First-principles data

r²SCAN run on Zr19Te20 (Pm, monoclinic) finished: D_calc = 7.30 g/cm^3, energy relative to the most stable decomposition products = 33 meV per atom, E_coh per atom = 4.95 eV atom⁻¹, density of states at the Fermi level = 0.24 per eV per atom
r²SCAN run on Sc2N (I4/m, tetragonal) finished: D_calc = 3.33 g/cm^3, energy relative to the most stable decomposition products = 231 meV per atom, E_coh per atom = 5.52 eV atom⁻¹, density of states at the Fermi level = 0.26 per eV per atom
r2SCAN+U run on TlLuCoTeO7 (Imma, orthorhombic) finished: D_calc = 8.34 g/cm^3
r2SCAN+rVV10 run on TbMgAlTe4 (Pnma) finished: D_calc = 5.28 g/cm^3, energy relative to the most stable decomposition products = 22 meV per atom
GGA-PBEsol run on CsTi4W6In4 (P4/mmm, tetragonal) finished: D_calc = 9.59 g/cm^3, energy relative to the most stable decomposition products = 121 meV per atom, density of states at the Fermi level = 0.62 per eV per atom
r²SCAN run on GdTiNbO6 (P21/c) finished: D_calc = 5.55 g/cm^3, energy relative to the most stable decomposition products = 23 meV per atom, E_coh per atom = 6.94 eV atom⁻¹
r²SCAN run on indium pyrosilicate (In2Si2O7) (C2/m, monoclinic) finished: D_calc = 5.01 g/cm^3, energy relative to the most stable decomposition products = -22 meV per atom, E_coh per atom = 5.58 eV atom⁻¹; vs observed: density = 5112 kg/m³
GGA-PBEsol run on V3C2 (R-3c, rhombohedral) finished: D_calc = 5.88 g/cm^3, energy relative to the most stable decomposition products = 38 meV per atom, density of states at the Fermi level = 0.74 per eV per atom
r2SCAN+U+rVV10 run on KMoReO7 (Cmc21, orthorhombic) finished: D_calc = 4.91 g/cm^3, energy relative to the most stable decomposition products = 30 meV per atom
GGA-PBEsol run on Ti2Pd2In (P4/mbm, tetragonal) finished: D_calc = 8.49 g/cm^3, density of states at the Fermi level = 1.04 per eV per atom
r²SCAN run on Ba3PO2N2H (P21/c, monoclinic) finished: D_calc = 5.38 g/cm^3, energy relative to the most stable decomposition products = -34 meV per atom, E_coh per atom = 4.84 eV atom⁻¹
r²SCAN run on nickel metasilicate (NiSiO3) (R-3, rhombohedral) finished: D_calc = 5.14 g/cm^3, energy relative to the most stable decomposition products = 94 meV per atom, E_coh per atom = 5.75 eV atom⁻¹
r2SCAN+rVV10 run on KBa15Fe8S32 (Cm, monoclinic) finished: D_calc = 4.16 g/cm^3, energy relative to the most stable decomposition products = 40 meV per atom, E_coh per atom = 4.65 eV atom⁻¹, density of states at the Fermi level = 0.16 per eV per atom
r²SCAN run on Zr4CuAl7 (R-3m, rhombohedral) finished: D_calc = 4.96 g/cm^3, energy relative to the most stable decomposition products = -17 meV per atom, E_coh per atom = 4.92 eV atom⁻¹, density of states at the Fermi level = 0.45 per eV per atom
r2SCANh run on NaLaMg4Zn12N12 (P312, trigonal) finished: D_calc = 5.84 g/cm^3, energy relative to the most stable decomposition products = 36 meV per atom
r²SCAN run on ThRu (Pm-3m, cubic) finished: D_calc = 12.37 g/cm^3, E_coh per atom = 6.45 eV atom⁻¹, density of states at the Fermi level = 0.311 per eV per atom
r2SCAN+rVV10 run on La3InTe5 (Cmcm, orthorhombic) finished: D_calc = 5.64 g/cm^3, energy relative to the most stable decomposition products = 140 meV per atom, E_coh per atom = 4.57 eV atom⁻¹
r²SCAN run on Ge(CN2)2 (P-4n2, tetragonal) finished: D_calc = 2.20 g/cm^3, energy relative to the most stable decomposition products = 266 meV per atom, E_coh per atom = 5.24 eV atom⁻¹
GGA-PBEsol run on CuBe4AlO6 (P63/mmc) finished: D_calc = 3.95 g/cm^3, energy relative to the most stable decomposition products = 7 meV per atom
r²SCAN run on Se4O7 (P21) finished: D_calc = 4.01 g/cm^3, energy relative to the most stable decomposition products = 74 meV per atom, E_coh per atom = 3.33 eV atom⁻¹
r²SCAN run on niobium hemicarbide (Nb2C) (P-3m1, trigonal) finished: D_calc = 7.75 g/cm^3, energy relative to the most stable decomposition products = 11 meV per atom, E_coh per atom = 7.41 eV atom⁻¹, density of states at the Fermi level = 0.27 per eV per atom; vs observed: density = 7.85 g/cm³ (Mo2C type, x-ray); Nb2C (hexagonal, P63/mmc): cohesive energy = 8.1 eV per atom (atomization energy from thermochemical data at 298 K)
r2SCANh run on Pb16Zr3Ti12TeO48 (I4mm, tetragonal) finished: D_calc = 7.70 g/cm^3
r²SCAN run on Sr5Sb2O2 (Pnma, orthorhombic) finished: D_calc = 4.45 g/cm^3, E_coh per atom = 4.21 eV atom⁻¹
r2SCAN+rVV10 run on Tl2CdTe4 (I-4, tetragonal) finished: D_calc = 6.81 g/cm^3, E_coh per atom = 2.52 eV atom⁻¹